Calculated properties

Calculations on the isolated neutral Cl–La diatomic system (interaction energy as a fraction of the bare internuclear repulsion, lowest state identified) with scalar-relativistic r2SCAN (remark: not checked against measurements; r2SCAN's free La atom has a configuration that isn't the lowest in CCSD(T)) yield a screening function at r = 1.6 Å of 0.00144, a screening function at r = 1.8 Å of 0.000352, a screening function at r = 2 Å of -0.000303 and a screening function at r = 2.2 Å of -0.000687.
With scalar-relativistic r2SCAN, we obtain for the isolated neutral Rb–Ag diatomic system (interaction energy as a fraction of the bare internuclear repulsion, lowest state identified) (remark: not checked against measurements) a screening function at r = 1.3 Å of 0.00278, a screening function at r = 1.4 Å of 0.00197, a screening function at r = 1.5 Å of 0.00140, a screening function at r = 1.6 Å of 0.000982, a screening function at r = 1.8 Å of 0.000466 and a screening function at r = 2 Å of 0.000191.
With scalar-relativistic r2SCAN, we obtain for the isolated neutral Na–Sc diatomic system (interaction energy as a fraction of the bare internuclear repulsion, lowest state identified) (remark: not checked against measurements) a screening function at r = 0.4 Å of 0.127, a screening function at r = 0.45 Å of 0.103, a screening function at r = 0.5 Å of 0.0837, a screening function at r = 0.6 Å of 0.0565, a screening function at r = 0.7 Å of 0.0402 and a screening function at r = 0.8 Å of 0.0301.
With scalar-relativistic r2SCAN, we obtain for the isolated neutral Zr–Tc diatomic system (interaction energy as a fraction of the bare internuclear repulsion, lowest state identified) (remark: not checked against measurements) a screening function at r = 0.3 Å of 0.125, a screening function at r = 0.35 Å of 0.0989, a screening function at r = 0.4 Å of 0.0805, a screening function at r = 0.45 Å of 0.0636, a screening function at r = 0.5 Å of 0.0507 and a screening function at r = 0.6 Å of 0.0340.
Calculations on an isolated pair of neutral Ne and Rb atoms (lowest electronic state found, the interaction energy over the bare nuclei's repulsion) with scalar-relativistic r2SCAN (remark: not checked against measurements) yield a screening function at r = 0.5 Å of 0.0734, a screening function at r = 0.6 Å of 0.0518, a screening function at r = 0.7 Å of 0.0357, a screening function at r = 0.8 Å of 0.0245, a screening function at r = 0.9 Å of 0.0173 and a screening function at r = 1 Å of 0.0127.
With scalar-relativistic r2SCAN, we obtain for the isolated neutral Be–Nb diatomic system (interaction energy as a fraction of the bare internuclear repulsion, lowest state identified) (remark: not checked against measurements) a screening function at r = 1.4 Å of 0.00362, a screening function at r = 1.5 Å of 0.00258, a screening function at r = 1.6 Å of 0.00168, a screening function at r = 1.8 Å of 0.000306, a screening function at r = 2 Å of -0.000586 and a screening function at r = 2.2 Å of -0.00101.
Calculations on the isolated neutral Mn–Tl diatomic system (interaction energy as a fraction of the bare internuclear repulsion, lowest state identified) with scalar-relativistic r2SCAN (remark: not checked against measurements; lacks spin-orbit coupling, which matters here) yield a screening function at r = 1 Å of 0.00625, a screening function at r = 1.1 Å of 0.00453, a screening function at r = 1.2 Å of 0.00330, a screening function at r = 1.3 Å of 0.00241, a screening function at r = 1.4 Å of 0.00174 and a screening function at r = 1.5 Å of 0.00124.
Calculations on the isolated neutral Cd–Ba diatomic system (interaction energy as a fraction of the bare internuclear repulsion, lowest state identified) with scalar-relativistic r2SCAN (remark: not checked against measurements) yield a screening function at r = 1.4 Å of 0.00206, a screening function at r = 1.5 Å of 0.00153, a screening function at r = 1.6 Å of 0.00115, a screening function at r = 1.8 Å of 0.000654, a screening function at r = 2 Å of 0.000378 and a screening function at r = 2.2 Å of 0.000220.
With scalar-relativistic r2SCAN, we obtain for the isolated neutral Ar–Zn diatomic system (interaction energy as a fraction of the bare internuclear repulsion, lowest state identified) (remark: not checked against measurements) a screening function at r = 0.2 Å of 0.261, a screening function at r = 0.25 Å of 0.201, a screening function at r = 0.3 Å of 0.156, a screening function at r = 0.35 Å of 0.122, a screening function at r = 0.4 Å of 0.0987 and a screening function at r = 0.45 Å of 0.0813.
Calculations on a single gas-phase pair of neutral N atoms (interaction energy as a fraction of the bare internuclear repulsion, lowest state identified) with scalar-relativistic r2SCAN (remark: not checked against measurements) yield a screening function at r = 0.6 Å of 0.0540, a screening function at r = 0.7 Å of 0.0240, a screening function at r = 0.8 Å of 0.00500, a screening function at r = 0.9 Å of -0.00633 and a screening function at r = 1 Å of -0.0124.
With scalar-relativistic r2SCAN, we obtain for the isolated neutral O–K diatomic system (interaction energy as a fraction of the bare internuclear repulsion, lowest state identified) (remark: not checked against measurements) a screening function at r = 0.8 Å of 0.0271, a screening function at r = 0.9 Å of 0.0174, a screening function at r = 1 Å of 0.0113, a screening function at r = 1.1 Å of 0.00737, a screening function at r = 1.2 Å of 0.00485 and a screening function at r = 1.3 Å of 0.00309.
Calculations on an isolated pair of neutral Be and Lu atoms (lowest electronic state found, the interaction energy over the bare nuclei's repulsion) with scalar-relativistic r2SCAN (remark: not checked against measurements) yield a screening function at r = 0.15 Å of 0.312, a screening function at r = 0.2 Å of 0.230, a screening function at r = 0.25 Å of 0.174, a screening function at r = 0.3 Å of 0.135, a screening function at r = 0.35 Å of 0.107 and a screening function at r = 0.4 Å of 0.0858.
With scalar-relativistic r2SCAN, we obtain for the isolated neutral Ba–La diatomic system (interaction energy as a fraction of the bare internuclear repulsion, lowest state identified) (remark: not checked against measurements) a screening function at r = 0.8 Å of 0.0138, a screening function at r = 0.9 Å of 0.00995, a screening function at r = 1 Å of 0.00736 and a screening function at r = 1.1 Å of 0.00560.
Calculations on the isolated neutral Be–Kr diatomic system (interaction energy as a fraction of the bare internuclear repulsion, lowest state identified) with scalar-relativistic r2SCAN (remark: not checked against measurements) yield a screening function at r = 2.4 Å of 0.000781, a screening function at r = 2.6 Å of 0.000537, a screening function at r = 2.8 Å of 0.000357, a screening function at r = 3 Å of 0.000228, a screening function at r = 3.25 Å of 0.000119 and a screening function at r = 3.5 Å of 5.52e-05.
Calculations on an isolated pair of neutral C and Xe atoms (lowest electronic state found, the interaction energy over the bare nuclei's repulsion) with scalar-relativistic r2SCAN (remark: not checked against measurements) yield a screening function at r = 0.45 Å of 0.0909, a screening function at r = 0.5 Å of 0.0757, a screening function at r = 0.6 Å of 0.0527, a screening function at r = 0.7 Å of 0.0375, a screening function at r = 0.8 Å of 0.0278 and a screening function at r = 0.9 Å of 0.0208.
Calculations on an isolated pair of neutral Be and Te atoms (lowest electronic state found, the interaction energy over the bare nuclei's repulsion) with scalar-relativistic r2SCAN (remark: not checked against measurements) yield a screening function at r = 0.9 Å of 0.0203, a screening function at r = 1 Å of 0.0149, a screening function at r = 1.1 Å of 0.0110, a screening function at r = 1.2 Å of 0.00793, a screening function at r = 1.3 Å of 0.00545 and a screening function at r = 1.4 Å of 0.00344.
Calculations on an isolated pair of neutral Mo and Tc atoms (lowest electronic state found, the interaction energy over the bare nuclei's repulsion) with scalar-relativistic r2SCAN (remark: not checked against measurements; r2SCAN's free Tc atom has a configuration that isn't the lowest in CCSD(T)) yield a screening function at r = 1 Å of 0.00682, a screening function at r = 1.1 Å of 0.00440, a screening function at r = 1.2 Å of 0.00278, a screening function at r = 1.3 Å of 0.00169, a screening function at r = 1.4 Å of 0.000949 and a screening function at r = 1.5 Å of 0.000458.
With scalar-relativistic r2SCAN, we obtain for an isolated pair of neutral H and Ta atoms (lowest electronic state found, the interaction energy over the bare nuclei's repulsion) (remark: not checked against measurements) a screening function at r = 0.07 Å of 0.533, a screening function at r = 0.1 Å of 0.434, a screening function at r = 0.125 Å of 0.372, a screening function at r = 0.15 Å of 0.321, a screening function at r = 0.2 Å of 0.239 and a screening function at r = 0.25 Å of 0.180.
With scalar-relativistic r2SCAN, we obtain for the isolated neutral Ba–Pb diatomic system (interaction energy as a fraction of the bare internuclear repulsion, lowest state identified) (remark: not checked against measurements) a screening function at r = 0.4 Å of 0.0576, a screening function at r = 0.45 Å of 0.0456, a screening function at r = 0.5 Å of 0.0369, a screening function at r = 0.6 Å of 0.0246, a screening function at r = 0.7 Å of 0.0167 and a screening function at r = 0.8 Å of 0.0118.
With scalar-relativistic r2SCAN, we obtain for the isolated neutral Na–Os diatomic system (interaction energy as a fraction of the bare internuclear repulsion, lowest state identified) (remark: not checked against measurements) a screening function at r = 0.25 Å of 0.165, a screening function at r = 0.3 Å of 0.126, a screening function at r = 0.35 Å of 0.0985, a screening function at r = 0.4 Å of 0.0783, a screening function at r = 0.45 Å of 0.0630 and a screening function at r = 0.5 Å of 0.0508.
With scalar-relativistic r2SCAN, we obtain for the isolated neutral Ar–Lu diatomic system (interaction energy as a fraction of the bare internuclear repulsion, lowest state identified) (remark: not checked against measurements) a screening function at r = 1.3 Å of 0.00301, a screening function at r = 1.4 Å of 0.00225, a screening function at r = 1.5 Å of 0.00168, a screening function at r = 1.6 Å of 0.00125, a screening function at r = 1.8 Å of 0.000679 and a screening function at r = 2 Å of 0.000368.
Calculations on the isolated neutral F–Bi diatomic system (interaction energy as a fraction of the bare internuclear repulsion, lowest state identified) with scalar-relativistic r2SCAN (remark: not checked against measurements; lacks spin-orbit coupling, which matters here) yield a screening function at r = 0.9 Å of 0.0125, a screening function at r = 1 Å of 0.00872, a screening function at r = 1.1 Å of 0.00583, a screening function at r = 1.2 Å of 0.00372, a screening function at r = 1.3 Å of 0.00223 and a screening function at r = 1.4 Å of 0.00119.
With scalar-relativistic r2SCAN, we obtain for an isolated pair of neutral Fe and Ir atoms (lowest electronic state found, the interaction energy over the bare nuclei's repulsion) (remark: not checked against measurements; lacks spin-orbit coupling, which matters here) a screening function at r = 1 Å of 0.00476, a screening function at r = 1.1 Å of 0.00308, a screening function at r = 1.2 Å of 0.00195, a screening function at r = 1.3 Å of 0.00120, a screening function at r = 1.4 Å of 0.000716 and a screening function at r = 1.5 Å of 0.000393.
With scalar-relativistic r2SCAN, we obtain for the isolated neutral Sn–I diatomic system (interaction energy as a fraction of the bare internuclear repulsion, lowest state identified) (remark: not checked against measurements) a screening function at r = 0.8 Å of 0.0159, a screening function at r = 0.9 Å of 0.0114, a screening function at r = 1 Å of 0.00809, a screening function at r = 1.1 Å of 0.00573, a screening function at r = 1.2 Å of 0.00411 and a screening function at r = 1.3 Å of 0.00297.
Calculations on the isolated neutral Al–Co diatomic system (interaction energy as a fraction of the bare internuclear repulsion, lowest state identified) with scalar-relativistic r2SCAN (remark: not checked against measurements) yield a screening function at r = 0.15 Å of 0.350, a screening function at r = 0.2 Å of 0.267, a screening function at r = 0.25 Å of 0.213, a screening function at r = 0.3 Å of 0.168, a screening function at r = 0.35 Å of 0.132 and a screening function at r = 0.4 Å of 0.105.
Calculations on an isolated pair of neutral Ar and Cr atoms (lowest electronic state found, the interaction energy over the bare nuclei's repulsion) with scalar-relativistic r2SCAN (remark: not checked against measurements) yield a screening function at r = 3 Å of 3.01e-05.
With scalar-relativistic r2SCAN, we obtain for the isolated neutral B–Ir diatomic system (interaction energy as a fraction of the bare internuclear repulsion, lowest state identified) (remark: not checked against measurements) a screening function at r = 0.5 Å of 0.0539 and a screening function at r = 0.6 Å of 0.0361.
Calculations on the isolated neutral Li–Y diatomic system (interaction energy as a fraction of the bare internuclear repulsion, lowest state identified) with scalar-relativistic r2SCAN (remark: not checked against measurements) yield a screening function at r = 0.1 Å of 0.482, a screening function at r = 0.125 Å of 0.417, a screening function at r = 0.15 Å of 0.362, a screening function at r = 0.2 Å of 0.279, a screening function at r = 0.25 Å of 0.225 and a screening function at r = 0.3 Å of 0.187.
Calculations on the isolated neutral F–K diatomic system (interaction energy as a fraction of the bare internuclear repulsion, lowest state identified) with scalar-relativistic r2SCAN (remark: not checked against measurements) yield a screening function at r = 0.4 Å of 0.132, a screening function at r = 0.45 Å of 0.112, a screening function at r = 0.5 Å of 0.0944, a screening function at r = 0.6 Å of 0.0629, a screening function at r = 0.7 Å of 0.0411 and a screening function at r = 0.8 Å of 0.0272.
With scalar-relativistic r2SCAN, we obtain for the isolated neutral W–Pb diatomic system (interaction energy as a fraction of the bare internuclear repulsion, lowest state identified) (remark: not checked against measurements) a screening function at r = 1 Å of 0.00400 and a screening function at r = 1.1 Å of 0.00283.
Calculations on the isolated neutral Ne–Cd diatomic system (interaction energy as a fraction of the bare internuclear repulsion, lowest state identified) with scalar-relativistic r2SCAN (remark: not checked against measurements) yield a screening function at r = 0.5 Å of 0.0690, a screening function at r = 0.6 Å of 0.0466, a screening function at r = 0.7 Å of 0.0325, a screening function at r = 0.8 Å of 0.0232, a screening function at r = 0.9 Å of 0.0169 and a screening function at r = 1 Å of 0.0124.
Calculations on the isolated neutral K–V diatomic system (interaction energy as a fraction of the bare internuclear repulsion, lowest state identified) with scalar-relativistic r2SCAN (remark: not checked against measurements) yield a screening function at r = 0.5 Å of 0.0711, a screening function at r = 0.6 Å of 0.0504 and a screening function at r = 0.7 Å of 0.0350.